The reaction SiMe3(NMe2) → SiMe3* + NMe2* (opening one of the surface's Si-N bonds; SiMe3(NMe2) = (dimethylamino)trimethylsilane) on amorphous Si3N4 functionalized with fluorine at 4.3 atoms/nm² and NH at 4.3 groups/nm² (simulation cell cross-section 1.16 nm²) was studied in ωB97M-V//r2SCAN+rVV10 (remark: r2SCAN+rVV10 missed its lab check on barriers; its edge-sharing tetrahedra may be unusually reactive; one patch of a glass that a learned potential made; the saddle covers only part of the step; the slab has a lower form), where its activation barrier (from the adsorbed state) equals 1.03 eV and its transition-state energy (relative to the separated reactants) equals 0.20 eV.
Within optB88-vdW//rev-vdW-DF2, the elementary step *WBr5 + *BH2 → *WBr4 + *BH2Br on the W(110) surface (remark: this method puts whole depositions too far uphill) is found to have a reaction energy (each species adsorbed separately) of -0.19 eV.